Computed values

Q: What does transition-state theory on r2SCAN+rVV10 give for bis(cyclopentadienyl)nickel adsorbed on a full inhibitor layer of aniline (bound by aniline → C6H6N* + ½ H2; 4.5 per nm²) on clean (100)-oriented TiN surface (cell footprint 1.78 nm²) (remark: not checked against measurements; its electronic state is in doubt; with estimated vibrations)?
A: The Arrhenius E_des for intact molecular desorption at 250 °C is 0.38 eV, the log10 of the pre-exponential factor for molecular desorption in s⁻¹ at 250 °C is 16.7, the decadic logarithm of the molecular desorption rate constant in s⁻¹ at 150 °C is 12.1 and the decadic logarithm of the molecular desorption rate constant in s⁻¹ at 250 °C is 13.0.

Task: estimate the r2SCAN+rVV10 result for Si2Cl6 adsorbed on a full inhibitor layer of butanethiol (bound by BuSH → C4H9S* + ½ H2; 6.1 per nm²) on clean tungsten (110) surface (cell footprint 1.48 nm²).
Answer: shortest distance from the molecule's Cl to an inhibitor's H 2.91 Å, Si height of the precursor above the pristine layer's top heavy atom 3.8 Å and adsorbate net charge from Bader analysis 0.00 e

Q: What does transition-state theory on rev-vdW-DF2//r2SCAN+rVV10 give for the reaction [C4H9S]* + AlH3(NMe3) → H* + [C4H9S]AlH2(NMe3) (AlH3(NMe3) = trihydrido(trimethylamine)aluminium) at a full inhibitor layer of butanethiol (bound by BuSH → C4H9S* + ½ H2; 6.1 per nm²), less one molecule per cell, on clean copper (111) surface (1.48 nm² slab cell, gas phase at 10 Pa) (remark: not checked against measurements; with estimated vibrations)?
A: The k_B T² d ln k_des/dT for the gaseous product at 250 °C is 1.27 eV and the log10[k_des(product) (s⁻¹)] at 250 °C is 6.9.

Q: What does transition-state theory on rev-vdW-DF2//r2SCAN+rVV10 give for the reaction Zr(NMe2)4 → C8H23N4Zr* + H* (by C-H scission; Zr(NMe2)4 = tetrakis(dimethylamido)zirconium) on Ru(0001) surface covered by disordered RuO2 with 3.8 OH/nm² (Ru native-oxide model) (1.57 nm² slab cell, gas phase at 10 Pa) (remark: this method missed its lab check on sticking probabilities; includes a change of the surface's moments; includes a rearrangement of the surface; its electronic state is in doubt; one patch of a glass that a learned potential made; with estimated vibrations)?
A: The log10 of the forward rate constant from the adsorbed state (s⁻¹) at 250 °C is -1.1.

Task: estimate the transition-state theory on r2SCAN+rVV10 result for the reaction [C6H6N]* + Ru(tmm)(CO)3 → [C6H6N]Ru(tmm)(CO)2* + CO (Ru(tmm)(CO)3 = tricarbonyl(trimethylenemethane)ruthenium) at a full inhibitor layer of aniline (bound by aniline + OH* → C6H6N* + H2O; 3.6 per nm²), less one molecule per cell, on wurtzite CoO(0001) with 5.7 bridging OH per nm² (a model of cobalt's native oxide) (1.40 nm² cell, gas at 10 Pa) (remark: not checked against measurements; a higher saddle may lie on the way; from a constrained structure, not a true saddle; the constraint may raise the top; with estimated vibrations).
Answer: log₁₀ of the Arrhenius prefactor for the surface reaction starting from the adsorbed state, in s⁻¹, at 250 °C 11.9 and log10 of the forward rate constant from the adsorbed state (s⁻¹) at 250 °C -22.3

Task: estimate the transition-state theory on rev-vdW-DF2//r2SCAN+rVV10 result for the reaction HfCl4 → HfCl3* + Cl* at a full inhibitor layer of butanethiol (bound by BuSH → C4H9S* + ½ H2; 5.7 per nm²), less one molecule per cell, on Ru(0001) surface covered by a quarter monolayer of oxygen on hcp sites in a (2×2) pattern (1.76 nm² slab cell, gas phase at 10 Pa) (remark: not checked against measurements; from a constrained structure, not a true saddle; the inhibitors move aside, over an unknown barrier; the product can fall back, so it assumes a further step that takes 1 s; the reference layer relaxed to a lower form; the top may be a constrained point on the way into the layer; with estimated vibrations).
Answer: log10 of the site-normalised net rate (s⁻¹) at 150 °C, parallel reactions not considered -10.6, log10 of the site-normalised net rate (s⁻¹) at 250 °C, parallel reactions not considered -11.1 and log10 of the site-normalised net rate (s⁻¹) at 350 °C, parallel reactions not considered -11.4

Task: estimate the HSE06-D3(BJ)//r2SCAN+rVV10 result for the reaction O-H* + Hf(OiPr)4 → O-Hf(OiPr)3* + iPrOH (Hf(OiPr)4 = tetraisopropoxohafnium) at a full inhibitor layer of aniline (bound by aniline + OH* → C6H6N* + H2O; 4.2 per nm²), less one molecule per cell, on OH-terminated amorphous HfO2 (6.7 OH nm⁻²) (cell footprint 1.19 nm²) (remark: not checked against measurements; from a constrained structure, not a true saddle; one patch of a glass that a learned potential made; the true top may be higher).
Answer: E_TS relative to the separated reactants -0.07 eV and inhibitor-induced shift in transition-state energy (inhibited minus uninhibited surface, each at its best site) 2.64 eV

Task: estimate the transition-state theory on r2SCAN+rVV10 result for the reaction Al(iBu)3 → C12H26Al* + H* (by C-H scission; Al(iBu)3 = triisobutylaluminium) at a full inhibitor layer of butanethiol (bound by BuSH → C4H9S* + ½ H2; 5.9 per nm²), less one molecule per cell, on bare Mo(110) (1.54 nm² cell, gas at 10 Pa) (remark: not checked against measurements; an unconfirmed saddle; with estimated vibrations).
Answer: Arrhenius parameter E_a for the rate constant from the adsorbed state at 250 °C 1.16 eV, log₁₀ of the Arrhenius prefactor for the surface reaction starting from the adsorbed state, in s⁻¹, at 250 °C 11.9, log10 of the forward rate constant from the adsorbed state (s⁻¹) at 250 °C 0.7, log10 of the reverse rate constant in s⁻¹ at 250 °C 5.0 and log10 of the reactive uptake coefficient at 250 °C -13.6